1. Ga8P7As in F-43m, +2.25% biaxial strain in the (111) plane, other dimensions held: PBE (remark: doubtful) half-trace of the in-plane stress tensor (compression negative) 3.932 GPa
2. InAl3As4 in Pm: PBE+D3(BJ) atomic volume 24 Å^3/atom
3. GeSiO4 in P321, +1% biaxial strain in the (0001) plane: PET-OMat-S (machine-learned potential) atomic volume 17 Å^3/atom
4. tetragonal strontium hafnium manganese oxide (Sr2HfMnO6) in P4/mmm, (001) plane strained biaxially by +2.4%, remaining dimensions unchanged: PBEsol (remark: not the ground state; doubtful) density of states within about 0.2 eV of the Fermi energy 0.212 states/eV per atom, near-E_F spin polarization 85.56 %